Simulation summary

compound, symmetry, system, functional, remark, ε(0), measured
tetragonal Cs₂NaTaSe₄, "I-42m, No. 121", -, r2SCAN meta-GGA, -, 7.5, -
monoclinic Ca₄H₆BrCl, "C2/m, No. 12", "+1.5% biaxial strain in the (010) plane, other dimensions held", r2SCAN meta-GGA, -, 14.6, -
scheelite-type BaMoO4, I41/a, "+1.5% biaxial strain in the (001) plane, other dimensions held", DFT (PBEsol), -, 10.8, "unstrained BaMoO4 (I41/a): static permittivity 9.3 (ceramic, microwave frequency)"
Tl2ZnF4, I4/mmm, -, r2SCAN meta-GGA, doubtful: two programs disagree under PBEsol, 34.2, -
orthorhombic Li₃PSe₄, "Pmn2₁, No. 31", -, r2SCAN meta-GGA, -, 6.9, -
Ga4AlP3As2, R3m, -1.5% biaxial strain in the (10-10) plane, DFT (PBEsol), doubtful, 12.8, -
CsIF6, R-3, -1% biaxial strain in the (10-10) plane, DFT (PBEsol), -, 7.6, -
monoclinic Ba₂BiTaO₆, "C2/m, No. 12", -2% uniaxial strain along [001], DFT (PBEsol), -, 75.7, -
trigonal AgCs₂GaF₆, "P-3m1, No. 164", -, r2SCAN meta-GGA, -, 5.9, -
tetragonal MgAg₂SiS₄, "I-42m, No. 121", on the lattice of MgAg2GeS4, r2SCAN meta-GGA, -, 8.0, -
trigonal ordered NaSe₀.₇₅S₀.₂₅, "P3m1, No. 156", -, DFT (PBEsol), doubtful, 9.5, -
trigonal Sc₂AlF₉, "P-3m1, No. 164", -, r2SCAN+D3(BJ)-ATM, -, 6.4, -